Computed values

Q: What does PBE+D3(BJ) give for an atomically thin sheet of NbWTe4 (space group Pmn2_1) (1-layer)?
A: The N(E) within ~0.2 eV of EF is 0.260 states/eV per atom.

Task: estimate the r2SCAN result for the Zr2Ga (101) surface (space group I4/mcm) (8.4 Å thick film).
Answer: N(E) within ~0.2 eV of EF 0.972 states/eV per atom

Task: estimate the PBE result for the MnP-type PdGe (001) surface (space group Pnma) (12.4 Å thick film).
Answer: N(E) within ~0.2 eV of EF 0.426 states/eV per atom

Q: What does PBE give for a (110) surface slab of FePt (parent-cubic {100} orientation, thickness of about 11 Å, with replacement of the outermost iron by silicon)?
A: The N(E) within ~0.2 eV of EF is 0.506 states/eV per atom and the largest atomic spin magnetic moment is 3.067 Bohr magnetons.

Q: What does PBEsol give for the CaHgSb (10-10) surface (space group P-62m) (13.8 Å thick film) (remark: doubtful)?
A: The N(E) within ~0.2 eV of EF is 0.276 states/eV per atom.

Q: What does vdW-DF-C09 give for LuLaTe6 (space group Amm2)?
A: The N(E) within ~0.2 eV of EF is 0.252 states/eV per atom.

Q: What does r2SCAN give for the Au3AgIn (11-20) surface (space group P3m1) (4.6 Å thick film) (remark: doubtful)?
A: The N(E) within ~0.2 eV of EF is 0.261 states/eV per atom.

Q: What does PBEsol give for the (001) surface of PtPdGeSi (space group P21/m) (6.1 Å film) (remark: doubtful)?
A: The N(E) within ~0.2 eV of EF is 0.453 states/eV per atom.

Q: What does PBEsol give for a (0001) film of Fe3Sn (about 8 Å thick, with Si for the outermost Sn)?
A: The N(E) within ~0.2 eV of EF is 0.762 states/eV per atom, the spin polarization near the Fermi level is -28.13 % and the largest atomic spin magnetic moment is 2.455 Bohr magnetons.

Task: estimate the PBE result for the ordered Hf0.5Zr0.5Au2 (100) surface (space group C2/m) (8.7 Å thick film).
Answer: N(E) within ~0.2 eV of EF 0.764 states/eV per atom

Q: What does PBE give for the TiRhCoAl (110) surface (space group P4mm) (4.2 Å thick film)?
A: The N(E) within ~0.2 eV of EF is 0.784 states/eV per atom.

Q: What does PBE give for IrCo6 (space group C2/m)?
A: The N(E) within ~0.2 eV of EF is 1.272 states/eV per atom, the spin polarization near the Fermi level is -48.13 % and the largest atomic spin magnetic moment is 1.708 Bohr magnetons.